Calculated properties

Rb2CsNbO4 (I-42m), +3% shear strain between [001] and [100]
functional: DFT (PBEsol)
calculated lowest direct bandgap: 3.482 eV